Simulation summary

Formula & Symmetry & Case & Theory & Remark & ⁶⁹Ga isotropic hyperfine coupling [MHz] & Anisotropic part (A∥ − a$_{iso}$)/2 of the ⁶⁹Ga hyperfine interaction [MHz] \\
\hline
wurtzite GaN & P63mc & Al on Ga's site next to Fe on Ga's site, charge 0, spin 5/2, about C1 symmetry, nucleus: Ga with 4 N at 1.94 to 1.95 Å, 3.18 Å from the atom with the most spin, the higher in isotropic coupling's size of 2 such & DD-PBE0 on HSE06 geometries & the isotropic part lacks core polarization & 7.28 & 0.99 \\